Crystal; Space group; Case; Functional; Remark; Result
reaction cyclo[CH(SiH)CHCHCHCH]* → (Cp)* + SiH* on Sc/Si-terminated ScSi(010) (axes c < a < b); -; -; RPBE//rev-vdW-DF2; "the program warned about an electronic state; the saddle has no imaginary mode on a rigid slab"; activation energy (Ea) relative to the adsorbed reactant state 0.26 eV
bond-breaking step that turns adsorbed COOH into adsorbed CO2 plus hydrogen adatom on Al/Rh-terminated RhAl(110); -; -; rev-vdW-DF2; this method missed its lab check; activation energy (Ea) relative to the adsorbed reactant state 1.08 eV
AlMe3 adsorbed on α-cristobalite SiO2(101) with 4.9 Cl per nm²; -; coverage 0.61 per nm², intact; RPBE-D3//r2SCAN+rVV10; "not checked against measurements; at best metastable, as a reacted form is lower in r2SCAN+rVV10"; adsorption energy relative to ½ Al2Me6 0.10 eV
gas-phase electron-impact dissociative ionization GaCl2(NSi2H6) + e⁻ → Cl⁺ + GaCl(NSi2H6) + 2e⁻; -; -; PBE0-D3(BJ)//ωB97X-D3(BJ); not checked against measurements; Eth (thermochemical, 0 K) 17.19 eV
the aqueous half-reaction [TiO(H2O)5]²⁺ + H⁺ + e⁻ ⇌ [Ti(OH)(H2O)5]²⁺; -; -; PBE0-D3(BJ)/SMD//B3LYP-D4 with 12 explicit outer waters; the method's mean absolute error on like measurements is 0.19 V; E° vs SHE 0.16 V
hydroxylated monoclinic HfO2(-111), with 2.3 terminal OH and 2.3 bridging OH per nm²; -; "Mo atom (in Cl3MoO; bonded to O and 3 Cl, and to 2 O of the surface) of the adsorbed product of the step O-H* + MoOCl4 → O-MoOCl3* + HCl, coverage 0.76 per nm²"; r2SCAN on r2SCAN+rVV10 geometries; the product may have lower forms; ground-state partial charge on Mo from Bader analysis 2.53 e
gaseous GaMe(dmp); -; name: (3-dimethylaminopropyl)(methyl)gallium; ωB97M-V//ωB97X-D3(BJ); not checked against measurements; electron affinity E(optimized neutral) − E(optimized anion) 0.50 eV
cubic NiAl; Pm-3m; step running parallel to [011] on Al-terminated (100) terraces, unreconstructed, one layer high, from the vicinal (5 -1 1) surface with terraces 10.1 Å wide, third lowest-energy edge termination in PBEsol at midway chemical potentials, whose least coordinated atom is Al with 4 neighbours, with 1 more Al atom per period than the crystal and its terraces would have; DFT-PBEsol; the same calculation in r2SCAN+rVV10 missed its lab check; "step formation energy per period at chemical potentials midway between the elemental limits 1307 meV; ledge energy per unit length at the centre of the chemical potential window set by the pure elements 322.8 meV/Å; step energy per repeat unit under Ni-rich conditions (Δμ_Ni = 0 relative to elemental Ni) 1986 meV; step energy per repeat unit under Al-rich conditions (Δμ_Al = 0 relative to elemental Al) 628 meV"
stack of α-In2Se3-type Ga2Se3 (fourfold side down), α-In2Se3-type Ga2Se3 (fourfold side down) and α-In2Se3-type Ga2Se3 (fourfold side up) (bottom to top) in AbBcA BcCaB CbAaC stacking; -; sites lettered from the bottom, anions in capitals; optB86b-vdW; "not checked against measurements; rough, as the gap is nearly or fully closed"; "difference in mean electrostatic potential at the atomic sites (layer 2 minus layer 1, counted from the bottom) -908.6 mV; difference in mean electrostatic potential at the atomic sites (layer 3 minus layer 2, counted from the bottom) 69.7 mV"
perovskite SrTiO3 with 1 Zr for Ti in 8 formula units; -; stress-free, space group R3, pseudocubic axes a ≤ b ≤ c; DFT (LDA); "not checked against measurements; the cell is polar, so this may be a frozen ferroelectric's response; omits the quantum motion that keeps real SrTiO3 non-polar; includes local shifts around the defects"; ionic polarisation using formal charges 13.9 μC/cm2
phosphorus substituting for nitrogen at the 180-degree domain wall on (21-30) in wurtzite AlN; -; an IDB* with a kink every 2½ cells, whose step moves those kinks, charge 0, one defect per 82 Å² of wall; PBEsol on r2SCAN+rVV10 geometries; not checked against measurements; absolute energy difference between the two domains 0.000 eV
rearranged form of fluorinated β-Ga2O3(010), with terminal F and bridging F, after replacing 1.5 O per nm² by 2 F each; -; reaction O(surface) + F2(g) → 2 F(surface) + 1/2 O2(g), 1.37 nm² cell; r2SCAN+rVV10; not checked against measurements; mean reaction energy between zero coverage and this coverage -4.21 eV
reaction MoCp(CO)2(NO)* + O* → Mo(CO)2(NO)* + cyclo[CH(O)CHCHCHCH]* on Mo(110); -; -; RPBE//rev-vdW-DF2; this method puts whole depositions too far uphill; reaction energy with each species adsorbed separately 2.14 eV
amorphous Al2O3 with 7.2 OH per nm²; -; "reaction Mo(CO)6 → Mo(CO)5* + CO at a full inhibitor layer of trichloro(propyl)silane (bound by Si(nPr)Cl3 + H* → SiC3H7Cl2* + HCl; 2.7 per nm²), 1.11 nm² cell"; rev-vdW-DF2//r2SCAN+rVV10; "not checked against measurements; a higher saddle may lie on the way; one patch of a glass that a learned potential made; the slab has a lower form"; "ETS − E(separated reactants) 2.92 eV; surface reaction barrier starting from the adsorbed state 3.52 eV"
Br-covered Si(111); -; "reaction H2(g) + Br* → H* + HBr(g) (exchange with a surface group; the two bonds swap partners) at a surface Si atom, 1.15 nm² cell"; transition-state theory on HSE06-D3(BJ)//r2SCAN+rVV10 with a ωB97M-V cluster correction; "not checked against measurements; a higher saddle may lie on the way"; "lg(r/s⁻¹) per free surface site, gas → TS, 1 Torr, 400 °C -14.6; lg(r/s⁻¹) per free surface site, gas → TS, 1 Torr, 600 °C -10.3; lg(r/s⁻¹) per free surface site, gas → TS, 1 Torr, 800 °C -7.6; lg(r/s⁻¹) per free surface site, gas → TS, 1 Torr, 1000 °C -5.8"
AlClF on Al-terminated Al3Ti(110); -; -; r2SCAN+rVV10//rev-vdW-DF2; the same calculation in rev-vdW-DF2 missed its lab check; formation energy ΔEf with respect to solid aluminum and gaseous HCl, HF and H2 -3.86 eV